| compound | symmetry | case | functional | result |
|---|---|---|---|---|
| Bi2Te2Se | - | sheet, +1% biaxial strain in its plane | PET-OMat-S+D3(BJ) (machine-learned potential) | strain energy 1.358 meV atom⁻¹; avg. in-plane σ$_{2D}$ (tension > 0) 0.678 N/m |
| 27R-silicon carbide | - | +4.5% strain applied along the [0001] axis | MEAM (force field) | strain energy 30.75 meV atom⁻¹; axial stress under uniaxial loading (tensile positive) 19.76 GPa |
| RuCoNiSi6 | P3m1 | +6.75% shear strain between [0001] and [1-100] | MACE-MPA-0 (machine-learned potential) | strain energy 8.646 meV atom⁻¹; shearing stress 3.087 GPa |
| ZnO | P42/mnm | +1% biaxial strain in the (001) plane, other dimensions held | PET-OMAD-S (machine-learned potential) | strain energy 1.943 meV atom⁻¹; average in-plane stress (σ$_{xx}$ + σ$_{yy}$)/2 (tensile > 0) 2.475 GPa |
| HfZrO4 | P-4m2 | -1% uniaxial strain along [001] | PW91 | strain energy 1.027 meV atom⁻¹; axial stress under uniaxial loading (tensile positive) -2.695 GPa |
| spinel cadmium indate | - | (110) biaxial strain, ε = +2.25% | PET-OMat-S (machine-learned potential) | strain energy 9.088 meV atom⁻¹; average in-plane stress (σ$_{xx}$ + σ$_{yy}$)/2 (tensile > 0) 4.441 GPa |
| tantalum mononitride | I4$_{1}$md, No. 109 | (110) biaxial strain, ε = -1.5% | PET-OMat-S (machine-learned potential) | strain energy 10.96 meV atom⁻¹; average in-plane stress (σ$_{xx}$ + σ$_{yy}$)/2 (tensile > 0) -10.84 GPa |
| bismuth selenochloride | Pnma, No. 62 | under +2.25% shear between [010] and [001] | MACE-MPA-0+D3(BJ) (machine-learned potential) | strain energy 0.610 meV atom⁻¹; shearing stress 0.318 GPa |